{"formula": "cubic Ti4Co7Ge6", "sg": "Im-3m", "xc": "HISS", "density of states within about 0.4 eV of the Fermi level [states/eV per atom]": 0.630}
{"formula": "tetragonal ordered Zr0.5Ti0.5Pd7", "sg": "P4/mmm", "xc": "DFT-LDA", "density of states within about 0.4 eV of the Fermi level [states/eV per atom]": 0.987}
{"formula": "Sc5Co2Te", "sg": "Fmmm", "xc": "vdW-DF3-opt2", "density of states within about 0.4 eV of the Fermi level [states/eV per atom]": 0.979}
{"formula": "monoclinic Ga8TaTe7", "sg": "C2/m", "case": "close dopant pair", "xc": "rVV10", "density of states within about 0.4 eV of the Fermi level [states/eV per atom]": 0.301, "interaction energy of the pair (negative for attraction) [eV]": -3.082}
{"formula": "cubic Ba4ScNb3O12", "sg": "Im-3m", "xc": "r²SCAN+D3(BJ)-ATM", "density of states within about 0.4 eV of the Fermi level [states/eV per atom]": 0.249}
{"formula": "Sr2Pd3CuZn4", "sg": "P-4m2", "xc": "DFT (PBEsol)", "density of states within about 0.4 eV of the Fermi level [states/eV per atom]": 0.379}
{"formula": "rhombohedral Au18Cu17Ag", "sg": "R3m", "xc": "DFT (PBEsol)", "density of states within about 0.4 eV of the Fermi level [states/eV per atom]": 0.313}
{"formula": "tetragonal V3CrMoAl", "sg": "I4/mmm", "xc": "AM05", "density of states within about 0.4 eV of the Fermi level [states/eV per atom]": 0.857}
{"formula": "AgCu2O4", "sg": "C2/c", "xc": "HISS+SOC", "density of states within about 0.4 eV of the Fermi level [states/eV per atom]": 0.247}
{"formula": "orthorhombic Nb6Mo5Ge", "sg": "Immm", "xc": "r²SCAN+SOC", "density of states within about 0.4 eV of the Fermi level [states/eV per atom]": 0.586}
{"formula": "cubic IrPtGe", "sg": "F-43m", "case": "copper substitutional on platinum (Cu_{Pt}), 1/8 substitution", "xc": "r²SCAN+SOC", "density of states within about 0.4 eV of the Fermi level [states/eV per atom]": 0.336}
{"formula": "monoclinic Pd7ZnSb2As2", "sg": "C2/m", "xc": "HSE12s", "density of states within about 0.4 eV of the Fermi level [states/eV per atom]": 0.344}
{"formula": "cubic SrMgRh4", "sg": "F-43m", "xc": "OFR2", "density of states within about 0.4 eV of the Fermi level [states/eV per atom]": 1.121}
{"formula": "tetragonal Ta2Pd9Ni", "sg": "P4/mmm", "case": "neutral tantalum-on-nickel antisite defect (Ta_{Ni}), periodic cell with 48 atoms", "xc": "DFT (PBEsol)", "density of states within about 0.4 eV of the Fermi level [states/eV per atom]": 0.718, "spin polarisation near the Fermi level [%]": -25.46, "net spin moment of the cell [μB]": 1.764, "largest spin moment on one atom [μB]": 0.547}
{"formula": "Ba2AgZn4Ge3", "sg": "P-4m2", "xc": "DFT (PBEsol)", "density of states within about 0.4 eV of the Fermi level [states/eV per atom]": 0.342}
{"formula": "ScTiSnN", "sg": "P-3m1", "case": "C substituting for N (next to 6 Ti), 1 in 8", "xc": "r2SCAN meta-GGA", "density of states within about 0.4 eV of the Fermi level [states/eV per atom]": 0.477}
{"formula": "cubic Sc3In", "sg": "Pm-3m", "case": "neutral scandium vacancy (V_{Sc}), periodic cell with 32 atoms", "xc": "DFT-LDA", "density of states within about 0.4 eV of the Fermi level [states/eV per atom]": 1.366}
{"formula": "FeSi", "sg": "Pm-3m", "case": "Pb substituting for Si, 1 in 16", "xc": "r²SCAN+SOC", "remark": "doubtful: the average over energy may be far from the value at the Fermi level itself, and can even change the other way", "density of states within about 0.4 eV of the Fermi level [states/eV per atom]": 0.483}
{"formula": "Ni5AgIn9", "sg": "P31m", "case": "Cd substituting for In (next to 1 Ag, 6 In and 4 Ni), 5.56% Cd", "xc": "r2SCAN meta-GGA", "density of states within about 0.4 eV of the Fermi level [states/eV per atom]": 0.315}
{"formula": "hexagonal YRh6Si4", "sg": "P-6m2", "case": "platinum substitutional on rhodium (Pt_{Rh}) (4-fold site), 1/18 substitution", "xc": "DFT (PBEsol)", "density of states within about 0.4 eV of the Fermi level [states/eV per atom]": 0.367}
{"formula": "trigonal SnPtS3Te", "sg": "P3m1", "case": "bromine substitutional on sulfur (Br_{S}) (site 2 of 3), 1/12 substitution", "xc": "HSE06 hybrid DFT", "density of states within about 0.4 eV of the Fermi level [states/eV per atom]": 0.278}
{"formula": "Pt4Ni4Ge5Si3", "sg": "Cm", "case": "Co substituting for Ni (next to 3 Ge and 3 Si), 1 in 8", "xc": "HSE12s", "density of states within about 0.4 eV of the Fermi level [states/eV per atom]": 0.235}
{"formula": "antiperovskite MgCo3C", "sg": "Pm-3m", "case": "indium substitutional on magnesium (In_{Mg}), 25% In-doped", "xc": "DFT (PBEsol)", "density of states within about 0.4 eV of the Fermi level [states/eV per atom]": 0.898, "spin polarisation near the Fermi level [%]": -20.69, "net spin moment of the cell [μB]": 3.139, "largest spin moment on one atom [μB]": 0.289}
{"formula": "MgNiP", "sg": "P4/nmm", "xc": "DFT (PBEsol)", "density of states within about 0.4 eV of the Fermi level [states/eV per atom]": 0.525}